Compound; Space group; Case; Theory; Remark; Result
ordered PbS0.6Se0.4(100); C2/m, monoclinic; d_slab = 12.2 Å; hybrid DFT (HSE06); -; theoretical band gap 1.51 eV
Sc3PdNi2; P4/mmm; (110) surface, 8.9 Å film; hybrid DFT (HSE06); -; density of states within about 0.2 eV of the Fermi level 0.450 states/eV per atom
zeta-Ti4N3; -; -; DFT (PBEsol); -; volume 10.5 Å³/atom
TiZr5HfN7; Cm, monoclinic; P-on-N substitution (PN) (site 2 of 7), 1 out of 21; r2SCAN+SOC; doubtful: it includes the strain energy of another functional's geometry; substitution energy 2.63 eV
Al2Pt3(0001); P63/mmc, hexagonal; d_slab = 19.4 Å; r2SCAN+SOC; -; density of states within about 0.2 eV of the Fermi level 0.281 states/eV per atom
Pd7W; I4/mmm, tetragonal; -; DFT (PBEsol); -; "density of states within about 0.4 eV of the Fermi level 0.838 states/eV per atom; shear modulus (Hill average) 87.47 GPa; Young's modulus (Hill average) 232.0 GPa; elastic constant C11 309.2 GPa; elastic constant C12 177.3 GPa; elastic constant C13 183.9 GPa"
MoZrSeTe3; P3m1, trigonal; neutral vacancy on the Zr sublattice (VZr), periodic cell with 24 atoms; r2SCAN+SOC; -; density of states within about 0.4 eV of the Fermi level 0.152 states/eV per atom
Ba8Sr2Ca; P-1; neutral Ba vacancy (next to 7 Ba and 1 Sr), 33-atom cell, from the pure elements; hybrid DFT (HSE06); doubtful: it includes the strain energy of another functional's geometry; formation energy 0.71 eV
Zn2MgBa; R-3m, rhombohedral; Ag-on-Mg substitution (AgMg), 25% Ag doping; DFT (r2SCAN); -; "lattice constant a 4.610 Å; lattice constant c 17.76 Å; mean distance from the doped site to its 6 nearest neighbours 2.641 Å; change in volume per atom -1.771 %"
Zn2Ag2Ca; I4/mmm, tetragonal; In-on-Ag substitution (InAg), 1 out of 10; rMS-RPBEl; -; density of states within about 0.4 eV of the Fermi level 0.421 states/eV per atom
ZrTiPd2; -; (110) film, about 13 Å thick (on the ordered crystal's own axes), with Ni for the outermost Pd; DFT (PBEsol); -; work function 3.71 eV
Zr3ScY2N6; C2/m, monoclinic; -; DFT (PBEsol); -; volume 12.4 Å³/atom
Zn3Ni4Mn2(001); C2/m, monoclinic; d_slab = 14.7 Å; DFT (PBEsol); -; surface energy 1.82 J/m2
Sr2Zn2GeSn; P-6m2; Al substituting for Ge, 1 in 4; DFT (PBEsol); -; density of states within about 0.4 eV of the Fermi level 0.317 states/eV per atom
ordered AlP0.2Sb0.8(11-20); R3m, rhombohedral; d_slab = 8.5 Å; N12; -; electron affinity 3.83 eV
VHf3N; Cmcm, orthorhombic; -; SevenNet-0 (machine-learned potential); -; elastic Debye temperature 217.4 K